Calculated properties

1. reaction CH2* + O* → CH* + OH* on the Ir(111) surface: r2SCAN+rVV10//rev-vdW-DF2 (remark: not checked against measurements) ΔE_rxn (species adsorbed separately) -0.56 eV
2. SiOCH model surface of methylated a-SiO2 (2.8 Si-CH3/nm², 1.4 OH/nm²), reaction [C4H10O3Si]H* + RuO4 → [C4H10O3Si]RuO3(OH)* at a full inhibitor layer of butyltrihydroxysilane (bound by Si(nBu)(OH)3 → SiC4H11O3* + H*; 2.8 per nm²), less one molecule per cell,, A = 1.45 nm² per cell: optB88-vdW//r2SCAN+rVV10 (remark: not checked against measurements; one patch of a glass that a learned potential made; the slab may have a lower form) E(adsorbed products) − E(separated reactants) 0.17 eV
3. the reaction MoCl5* + Si(CH3)3* → MoCl4* + SiCl(CH3)3* on Mo(110): r2SCAN+rVV10//rev-vdW-DF2 (remark: this method puts whole depositions too far uphill) ΔE_rxn (species adsorbed separately) 0.48 eV
4. the reaction Mo((CH3)3CNH)((CH3)3CN)(NH3)* → Mo((CH3)3CNH2)((CH3)3CN)(NH2)* on Mo/N-terminated β-Mo2N(001): r2SCAN+rVV10//rev-vdW-DF2 (remark: this method puts whole depositions too far uphill; the program warned about an electronic state) ΔE_rxn (species adsorbed separately) -0.03 eV
5. amorphous SrTiO3, reaction Ti-O + H2O → Ti-OH + H-O of one molecule with one Ti-O bond, lowest found in a search over such bonds: PBE0-D3(BJ) on r2SCAN+rVV10 geometries (remark: the same calculation in r2SCAN+rVV10 missed its lab check on reaction energies; a learned potential made the glass; the search is unsure in glasses with a metal; the attacked bond doesn't fully break) ΔE_rxn (vs. free molecule + empty glass, negative = favourable) -1.38 eV
6. bare Ru(0001) surface, reaction BuPO3H2 → C4H10O3P* + H* (by C-H scission; BuPO3H2 = butylphosphonic acid), A = 1.01 nm² per cell: optB88-vdW//r2SCAN+rVV10 (remark: not checked against measurements) energy of the adsorbed products relative to the separated reactants, with surface annealing -1.71 eV
7. SiI2(ads) → SiI(ads) + I(ads) on TiSi(210) (Si termination, b < c < a setting): RPBE//rev-vdW-DF2 (remark: not checked against measurements; a bond is so stretched that an adsorbate may be little more than its pieces) ΔE_rxn (species adsorbed separately) 0.08 eV
8. dissociation step *CCHNCC → *CCHNC + *C on the (111) facet of Ni: optB88-vdW//rev-vdW-DF2 (remark: not checked against measurements) ΔE_rxn (species adsorbed separately) 0.34 eV